According to HSE, the (100) surface of BaMg2AgZn [I4mm] (4.6 Å film) (remark: doubtful: it includes the strain energy of another functional's geometry) has a surface formation energy of 0.63 J m⁻². According to PET-OMat-S (machine-learned potential), K5AuP2 [R-3m] has a bulk modulus of 20 GPa.